{"formula": "Mg2VO4", "sg": "I41/amd", "xc": "r2SCAN+U", "heat capacity per unit mass at constant volume and 298 K [J g⁻¹ K⁻¹]": 0.779}
{"formula": "WO2F2", "sg": "Cmcm", "xc": "r2SCAN+rVV10", "heat capacity per unit mass at constant volume and 298 K [J g⁻¹ K⁻¹]": 0.366}
{"formula": "Tl(IO3)3", "sg": "R-3", "xc": "r2SCAN+rVV10", "heat capacity per unit mass at constant volume and 298 K [J g⁻¹ K⁻¹]": 0.346}
{"formula": "SiF4", "sg": "I-43m", "xc": "r2SCAN+rVV10", "heat capacity per unit mass at constant volume and 298 K [J g⁻¹ K⁻¹]": 0.868}
{"formula": "Na4FeO3", "sg": "Cc", "xc": "r2SCAN+U", "heat capacity per unit mass at constant volume and 298 K [J g⁻¹ K⁻¹]": 0.874}
{"formula": "Ge(SO4)2", "sg": "C2/c", "xc": "r2SCAN+rVV10", "heat capacity per unit mass at constant volume and 298 K [J g⁻¹ K⁻¹]": 0.640}
{"formula": "vacancy-ordered double perovskite rubidium hexachlorotellurate(IV)", "xc": "r2SCAN+rVV10", "heat capacity per unit mass at constant volume and 298 K [J g⁻¹ K⁻¹]": 0.422}
{"formula": "ZrSeS", "sg": "P21/m", "xc": "r2SCAN+rVV10", "heat capacity per unit mass at constant volume and 298 K [J g⁻¹ K⁻¹]": 0.343}